Computed values

formula, space group, case, method, remark, relaxed cleavage energy (sum over both faces) [J/m^2]
Ir (iridium), Fm3̄m, "(100) cleavage with H occupying interstitial sites on the fracture plane, Γ_H = 27.08 nm⁻² (2 per primitive 2D cell), cell charge q = 0, cleaved between atomic planes spaced by 1.92 Å", DFT (r2SCAN), not checked against measurements; the guests by themselves already part the crystal, 0.116